Calculations on MeOH adsorbed on InP(100)-(2×2), ending in P dimers with one H each (molecularly adsorbed at 0.72 per nm²) with RPBE-D3//r2SCAN+rVV10 (remark: not checked against measurements) yield an adsorption energy (negative if bound) of -0.41 eV.

With rev-vdW-DF2, we obtain for Nb(110) with adsorbed PH₃ and no other surface species or termination layer (molecularly adsorbed at 0.81 per nm²) (remark: the same calculation in r2SCAN+rVV10 missed its lab check; partly dissociated, with a bond stretched by over 18%; at best metastable, as a reacted form is lower in r2SCAN+rVV10) an adsorption energy (negative if bound) of -1.77 eV.

Calculations on Si₂H₆ adsorbed on (112)-oriented, Si-terminated tetragonal MoSi₂ after prior adsorption of 5.6 I atoms/nm² (surface cell area 1.24 nm²) with RPBE//rev-vdW-DF2 (remark: the same calculation in rev-vdW-DF2 missed its lab check on clean surfaces; the surface itself rearranges; the search may have missed a lower arrangement of the layer) yield an adsorption energy (negative if bound) of 0.30 eV and a change in adsorption energy from the clean surface (positive if weaker) of 0.10 eV.

With rev-vdW-DF2//r2SCAN+rVV10, we obtain for W(NtBu)2(NMe2)2 adsorbed on hydroxylated β-Ga2O3(010), with 5.8 terminal OH and 5.8 bridging OH per nm² (molecularly adsorbed at 0.49 per nm²) (remark: not checked against measurements; at best metastable, as a reacted form is lower in r2SCAN+rVV10) an adsorption energy (negative if bound) of -1.14 eV.